DFT results

| compound | symmetry | case | experiment | method | remark | result |
|---|---|---|---|---|---|---|
| ordered W0.5Mo0.5O3 | Pmc2_1, #26 | - | - | rVV10 | - | softest optical mode frequency at q = 0 (negative if unstable) 42.65 cm-1 |
| cubic BaSnO3 | Pm-3m, #221 | - | shear modulus 99.9 GPa (ceramic, 298 K, 95% dense), Young's modulus 244 GPa (cubic, ceramic), Poisson's ratio 0.22 (ceramic, 298 K, 95% dense, derived from measured E and G) | rigid-ion Morse (force field) | - | G_VRH 92.21 GPa; E_Hill 230.6 GPa; stiffness matrix element C11 267.2 GPa; stiffness matrix element C12 97.48 GPa; stiffness matrix element C44 97.48 GPa; VRH Poisson's ratio 0.251 |
| NiAl4 | R-3m | neutral Ni vacancy, 35-atom cell, Al-rich | - | DFT (PBE) | - | formation energy E_f 0.39 eV |
| α-SnO | P4/nmm | sheet, 1 layer | SnO (P4/nmm): electron affinity 3.8 eV (printed film about 4 nm thick, UPS) | PBEsol+D3 | - | conduction band minimum below the vacuum level 2.28 eV |
| Th2CeO6 (001) | Immm, #71 | 5.8 Å thick film | - | hybrid DFT (HSE06) | - | calculated minimum direct energy gap 3.113 eV |
| HfVO4 | Pc | (010) surface, 9.9 Å film | - | DFT (PBE) | - | magnetic moment 0.17 μB/atom |
| TiSiC2 | P63mc | - | - | DFT (PBEsol) | - | a-axis length 3.170 Å; unit-cell parameter c 10.64 Å |
| Nb2RhGa (110) | Pmmm, #47 | 6.9 Å thick film | - | DFT (PBEsol) | - | specific surface energy 2.02 J/m^2 |
| Rb2KAsCl6 | Fm-3m | - | - | DFT (r2SCAN) | - | formation enthalpy -1.65 eV per atom |
| WCrP2 | P3m1, #156 | - | - | WC | doubtful: it includes the strain energy of another functional's geometry | formation enthalpy -0.52 eV per atom |
| rocksalt LiBr | - | neutral Br on the Li site, 54-atom host supercell, Li-rich regime | - | SevenNet-0 (machine-learned potential) | - | formation energy E_f 7.07 eV |
| YIrCoSi2 | I-4m2, #119 | - | - | PET-OMat-S (machine-learned potential) | - | stiffness matrix element C44 99.20 GPa; VRH Poisson's ratio 0.250; aggregate compressional wave velocity VP 5.832 km s⁻¹; polycrystalline transverse sound velocity 3.368 km s⁻¹; Debye temperature (elastic) 444.4 K |